{"compound": "Au4SrP2", "space_group": "R-3m, no. 166", "method": "LAK", "D(E) averaged from about 0.2 eV below to about 0.2 eV above EF [states/eV per atom]": 0.115}
{"compound": "KLaTi2O6", "space_group": "P4/mmm, no. 123", "system": "+1.2% (001) biaxial strain", "method": "DFT-PBEsol", "ε⊥ (normal to the (001) plane) [%]": -0.795}
{"compound": "PbMg4Se5", "space_group": "Imm2", "method": "vdW-DF2", "remark": "doubtful", "directionally averaged hole effective mass (harmonic mean) [m_0]": 2.061}
{"compound": "TlGaBi2", "space_group": "P4/mmm, no. 123", "system": "constrained to the TlInBi2 lattice", "method": "DFT-PBEsol", "remark": "doubtful", "Fermi-surface average of vF [10⁵ m/s]": 6.196}
{"compound": "MoSe2", "system": "2D form, strained -3% along both in-plane axes", "method": "GFN1-xTB (tight binding)", "lowest Γ-point phonon frequency excluding acoustic modes (imaginary reported as negative) [cm-1]": 145.1}
{"compound": "V2MnRu", "space_group": "P4/mmm", "method": "vdW-DF-cx", "volume per atom [Å^3/atom]": 12.4}
{"compound": "Ca3GeS", "space_group": "Imma", "system": "-3% uniaxial strain along [010]", "method": "DFT (LDA)", "volume per atom [Å^3/atom]": 26.6}
{"compound": "Fe2Co2PtNi", "space_group": "P4mm, no. 99", "method": "EAM (force field)", "volume per atom [Å^3/atom]": 11.5}
{"compound": "BaPCl", "space_group": "I4mm, no. 107", "method": "optB88-vdW", "lowest Γ-point phonon frequency excluding acoustic modes (imaginary reported as negative) [cm-1]": -76.38}
{"compound": "W2Mo2Se3Te5", "space_group": "Pm, no. 6", "system": "-1.5% (001) biaxial strain", "method": "optB88-vdW", "D(E) averaged from about 0.4 eV below to about 0.4 eV above EF [states/eV per atom]": 0.288}
{"compound": "Sc3GaO6", "space_group": "R3, no. 146", "method": "DFT-PBEsol", "me* [m_0]": 1.76}
{"compound": "Be4La2YScO10", "space_group": "P1, no. 1", "system": "-2% uniaxial deformation along [001]", "method": "PET-OMat-S (machine-learned potential)", "volume per atom [Å^3/atom]": 11.0}
{"compound": "Cd3Zn3Se2Te4", "space_group": "P3m1", "system": "+3% uniaxial strain along [1-100]", "method": "SevenNet-0 (machine-learned potential)", "strain energy [meV per atom]": 3.119, "σ (uniaxial, tension positive) [GPa]": 1.101}
{"compound": "cubic Ti2C", "method": "DFT (LDA)", "D(E) averaged from about 0.4 eV below to about 0.4 eV above EF [states/eV per atom]": 0.530}
{"compound": "NaBiS2", "space_group": "P4/mmm, no. 123", "method": "MACE-MPA-0 (machine-learned potential)", "formation energy per atom [eV atom⁻¹]": -0.67}
{"compound": "TiNb3CN3", "space_group": "P4/mmm, no. 123", "system": "+1% (001) biaxial strain", "method": "DFT-PBEsol", "remark": "doubtful", "strain energy [meV per atom]": 3.767}